{"compound": "buckled-dimer Si0.5Ge0.5(100)p(2×2) surface without adsorbates", "system": "surface Ge atom (bonded to 2 Si and Ge, and to Si of the adsorbate; 0.4 Å below the adsorbate-free surface's top heavy atom) beside reacted Si2H6 (split into SiH3 (on Si) and SiH3 (on Ge)), surface concentration Γ = 0.82 nm⁻²", "method": "r2SCAN+rVV10", "remark": "one random arrangement of the alloy; other products may be lower", "smallest bonded Ge–Si distance [Å]": 2.42, "longest Ge-Si bond distance [Å]": 2.46, "germanium–germanium bond length [Å]": 2.46, "interatomic distance of the Ge-Si bond (substrate to adsorbate) [Å]": 2.37}